{"compound": "Au2 Pd2 Zn5", "space_group": "#2", "method": "r²SCAN", "electric field gradient Vzz at Pd [×10²¹ V/m²]": -1.36, "electric field gradient Vzz at Au [×10²¹ V/m²]": -6.43, "(Vxx − Vyy)/Vzz at the Au site": 0.42}
{"compound": "ZnSnSbAs", "space_group": "Cc", "system": "Nb on Sn's site", "method": "HSE06", "(1−/0) CTL above the VBM [eV]": 0.35, "(1−/0) CTL below the CBM [eV]": 0.17}